First-principles data

Al on Si's site with added H near the interface of nitrided SiO2 on 4H-SiC(11-20), 2.1 Å into the 4H-SiC from interface 1
functional: TASK
remark: one site in one model; shallow levels aren't counted; its depth differs with its charge
stable charge state across the 4H-SiC band gap: 0.00 e